Simulation summary

According to r2SCAN, ScZr2Se3 (P-3m1, no. 164) has a net magnetic moment of 0.00 μB/atom.
At the r2SCAN level, ReTcP (Pnma, no. 62) shows a net magnetic moment of 0.00 μB/atom.
At the r2SCAN level, PrPaB4C4 (P4/m, no. 83) (remark: 4f moments left out; the magnetic order is undecided) shows a net magnetic moment of 0.09 μB/atom.
At the r2SCAN+rVV10 level, LaSbSe (P4/nmm) shows a net magnetic moment of 0.00 μB/atom.
According to r2SCAN, MgNi2O4 (P2/m) has a net magnetic moment of 0.00 μB/atom.
At the r2SCAN+rVV10 level, Cd2AuAlTe4 (I-42m) shows a net magnetic moment of 0.00 μB/atom.
According to r2SCAN+rVV10, La3Sb (Pm-3m, no. 221) has a net magnetic moment of 0.00 μB/atom.
According to r2SCAN, KCaBiF6 (P-6) has a net magnetic moment of 0.00 μB/atom.
According to r2SCAN+rVV10, sinoite (Si2ON2) has a net magnetic moment of 0.00 μB/atom.
At the r2SCAN level, MoTcRh2 (P-6m2) shows a net magnetic moment of 0.00 μB/atom.
According to r2SCAN, Ni3In2Pb (P6/mmm, no. 191) has a net magnetic moment of 0.00 μB/atom.
At the r2SCAN+D4 level, Cd2OF2 (P-4m2) shows a net magnetic moment of 0.00 μB/atom.
At the HSE06 level, PtThO (P4/nmm, no. 129) shows a net magnetic moment of 0.00 μB/atom.
At the r2SCAN+rVV10 level, PrO(NO3) (Pcca, no. 54) (remark: 4f moments left out) shows a net magnetic moment of 0.00 μB/atom.
At the HSE06+D3 level, 1T-HfS2 (P-3m1) shows a net magnetic moment of 0.00 μB/atom.
According to PBEsol, NbRu2Zn (Fm-3m) has a net magnetic moment of 0.00 μB/atom.
According to r2SCAN+rVV10, 1T-LiTiS2 (remark: the magnetic order is undecided) has a net magnetic moment of 0.21 μB/atom.
At the r2SCAN level, Ca3Ni2N3 (I4/mmm, no. 139) shows a net magnetic moment of 0.00 μB/atom.
According to r2SCAN+rVV10, Sc3RhO6 (R3, no. 146) has a net magnetic moment of 0.00 μB/atom.
At the r2SCAN level, LiZn7 (Fm-3m, no. 225) shows a net magnetic moment of 0.00 μB/atom.
According to PBEsol, LiCa2CuSb4 (P-4m2, no. 115) has a net magnetic moment of 0.00 μB/atom.
According to r2SCAN, LiNiGe (P4/nmm, no. 129) has a net magnetic moment of 0.00 μB/atom.
At the r2SCAN+D4 level, Zr3Te2 (I4/mmm) shows a net magnetic moment of 0.00 μB/atom.
According to HSE06, KScTe2 (R-3m, no. 166) has a net magnetic moment of 0.00 μB/atom.